Computed values

Task: estimate the MS-B86bl result for Al5Ga3P4As4 (Cm) (remark: doubtful: it includes the strain energy of another functional's geometry).
Answer: mixing energy relative to Ga2PAs and Al2PAs in the P21/m structure -9.272 meV/atom